DFT results

| formula | space group | theory | result |
|---|---|---|---|
| Nb2Pd9Zn | P4/mmm | r²SCAN | atomic volume 15.1 A^3/atom |
| TiRu3P2 | Pmc21 | r²SCAN | E_form -0.83 eV/atom |
| Sr2PdAu3Sb4 | P-4m2 | r²SCAN+rVV10 | DOS at the Fermi level (SOC included) 0.30 per eV per atom |
| Y6RhSe5 | C2/m | r²SCAN | electric field gradient V_zz at Rh 3.84 ×10²¹ V/m²; EFG asymmetry parameter η at the Rh site 0.65 |
| K2PuSnBr8 | P2/m | r²SCAN+U | average K Bader charge 0.85 e; average Pu Bader charge 1.97 e; average Sn Bader charge 1.46 e; average Br Bader charge -0.64 e |
| HfRh2Ir | P4/mmm | r²SCAN | spectral extent of optical hyperbolicity 0.00 eV; average interband ε₂ between 800 and 2500 nm 39 |
| Y6GeSe4 | Cmcm | r²SCAN+rVV10 | number of 4d electrons per yttrium atom in filled states 2.1; occupied Y 4d band centre relative to E_F -2.90 eV; number of 4s electrons per germanium atom in filled states 1.4; occupied Ge 4s band centre relative to E_F -8.49 eV; number of 4p electrons per germanium atom in filled states 3.2; occupied Ge 4p band centre relative to E_F -2.28 eV |
| BaSnSb | P-6m2 | r²SCAN+rVV10 | average volume of barium atoms by Bader partitioning 30.1 Å³; average volume of tin atoms by Bader partitioning 36.9 Å³; average volume of antimony atoms by Bader partitioning 40.9 Å³ |